Crystal  Symmetry  Functional  Remark  Result
TaMoO4  P2/c  HSE06  -  maximum local moment m_max 1.62 μB; magnetization 0.00 T; FM stabilisation energy against the most favourable competing order -145 meV per magnetic atom
NaPb12WS14  R-3  r²SCAN+rVV10  the magnetic order is undecided  maximum local moment m_max 1.74 μB; magnetization 0.05 T; FM stabilisation energy against the most favourable competing order 2 meV per magnetic atom
Ba7Ru4O15Cl2  R-3m  r2SCAN  the magnetic order is undecided  maximum local moment m_max 1.40 μB; magnetization 0.05 T; abs(P(EF)) 100 %; FM stabilisation energy against the most favourable competing order -16 meV per magnetic atom
NpMo6S8  R-3  r2SCAN  the magnetic order is undecided  maximum local moment m_max 3.64 μB; magnetization 0.00 T; abs(P(EF)) 0.00 %; FM stabilisation energy against the most favourable competing order 0.0 meV per magnetic atom
ScAg3Hg2  P4/mmm  r2SCAN  the magnetic order is undecided  maximum local moment m_max 0.27 μB; magnetization 0.00 T; abs(P(EF)) 0.00 %; FM stabilisation energy against the most favourable competing order -4 meV per magnetic atom
Fe2Sn  R-3m  r2SCAN  -  maximum local moment m_max 2.75 μB; magnetization 1.29 T; abs(P(EF)) 8 %; FM stabilisation energy against the most favourable competing order 7 meV per magnetic atom
Co16Si15As  R3  r2SCAN  -  maximum local moment m_max 1.39 μB; magnetization 0.09 T; abs(P(EF)) 9 %; FM stabilisation energy against the most favourable competing order 7 meV per magnetic atom
Rb3GdSc2O6  C2/m  HSE06  the magnetic order is undecided  maximum local moment m_max 6.87 μB; magnetization 0.43 T; FM stabilisation energy against the most favourable competing order 0.0 meV per magnetic atom